First-principles data

| Crystal | Space group | Functional | Result |
|---|---|---|---|
| AgScS$_{2}$ | P-3m1 | DFT-r2SCAN | ab-plane effective electron mass 0.55 m₀; electron effective mass along [001] 0.76 m₀ |
| Ba$_{2}$Ta$_{6}$O$_{15}$(SeO$_{3}$)$_{2}$ | C2/m | DFT-r2SCAN | effective mass of electrons along the crystallographic b axis 0.47 m₀; electron effective mass m$_{e}$* at 4° from a 1.8 m₀; electron effective mass at 4° from the normal to the ab plane 3.4 m₀ |
| C$_{10}$H$_{9}$N$_{3}$O$_{2}$ | P-1 | r2SCAN+rVV10 | effective electron mass at 29° to the [110] direction 2.1 m₀; effective electron mass at 8° to the [1−10] direction 10 m₀ |
| C2H6N8O3 | P-1 | r2SCAN+rVV10 | effective electron mass at 16° to the c direction 3.5 m₀; electron effective mass m$_{e}$* at 17° from a 7.3 m₀; conduction-band effective mass 5° off the ac-plane normal 24 m₀ |
| KNa3Ag2As2 | Pm | DFT-r2SCAN | effective mass of electrons along the crystallographic b axis 0.17 m₀; effective electron mass at 13° to the [101] direction 0.36 m₀; effective electron mass at 16° to the [10−1] direction 0.57 m₀ |
| Gd$_{3}$RuO$_{7}$ | Cmcm | DFT-r2SCAN | electron effective mass along [001] 2.9 m₀ |
| Fr$_{2}$CoSe$_{2}$ | Ibam | r2SCAN+rVV10 | electron effective mass along [001] 2.2 m₀; electron effective mass along [100] 19 m₀; effective mass of electrons along the crystallographic b axis 23 m₀ |
| Rb$_{2}$RuBrCl$_{5}$ | I4mm | r2SCAN+rVV10 | ab-plane effective electron mass 18 m₀; electron effective mass along [001] 9.5 m₀ |
| Bi2OSe2 | Cmc21 | r2SCAN+rVV10 | electron effective mass along [100] 0.24 m₀; effective mass of electrons along the crystallographic b axis 0.43 m₀; electron effective mass along [001] 0.51 m₀ |
| MgC2O4·2H2O | Fddd | r2SCAN+rVV10 | electron effective mass along [100] 3.1 m₀; electron effective mass along [001] 4.9 m₀; effective mass of electrons along the crystallographic b axis 18 m₀ |
| K$_{2}$Ba(SO$_{4}$)$_{2}$ | R-3m | DFT-r2SCAN | ab-plane effective electron mass 0.51 m₀; electron effective mass along [001] 0.54 m₀ |
| Rb3Ce2YSe6 | C2/m | r2SCAN+rVV10 | electron effective mass m$_{e}$* at 3° from a 8.8 m₀; effective mass of electrons along the crystallographic b axis 9.3 m₀; electron effective mass at 3° from the normal to the ab plane 15 m₀ |
| K$_{2}$TiSi$_{3}$O$_{9}$·H$_{2}$O | P2$_{1}$2$_{1}$2$_{1}$ | DFT-r2SCAN | electron effective mass along [001] 6.0 m₀; effective mass of electrons along the crystallographic b axis 41 m₀ |
| Na$_{2}$Er$_{2}$O(BO$_{3}$)$_{2}$ | P2$_{1}$/c | DFT-r2SCAN | effective mass of electrons along the crystallographic b axis 0.56 m₀; electron effective mass at 8° from the normal to the ab plane 0.57 m₀; electron effective mass m$_{e}$* at 8° from a 0.61 m₀ |
| ammonium tin tribromide | R3 | r2SCAN+rVV10 | ab-plane effective electron mass 0.59 m₀; electron effective mass along [001] 0.34 m₀ |
| SnTaV$_{3}$O$_{12}$ | R3c | DFT-r2SCAN | ab-plane effective electron mass 4.2 m₀; electron effective mass along [001] 1.5 m₀ |